Simulation summary

When Sr$_2$CaZr$_3$O$_9$ (P4/mmm) (external pressure of 4.5 GPa) is calculated with DFT (LDA) (remark: doubtful), the hole conductivity effective mass (directional harmonic mean) is 1.211 mₑ. When InGaAl3P5 (Imm2) (-1.2% (010) biaxial strain) is calculated with PBE+D4, the hole conductivity effective mass (directional harmonic mean) is 0.304 mₑ, the strain energy E$_s$ is 3.006 meV/atom and the average in-plane stress (tensile positive) is -2.002 GPa. We ran DFT-PBE on MgLa$_2$O$_4$ (I4/mmm) (+2.4% strain along [110], no Poisson relaxation) (remark: doubtful) and found that its hole conductivity effective mass (directional harmonic mean) is 1.780 mₑ. We ran DFT-PBE on CsRbTeI$_6$ (F-43m) (remark: doubtful) and found that its hole conductivity effective mass (directional harmonic mean) is 0.938 mₑ.